Computed values

amorphous SiO2 with 4.1 OH per nm², Hf(NO3)4 adsorbed, 1.45 nm² cell | optB88-vdW//r²SCAN+rVV10 (remark: not checked against measurements; one patch of a glass that a learned potential made; the slab has a lower form) | molecular adsorption energy (negative if bound) -1.70 eV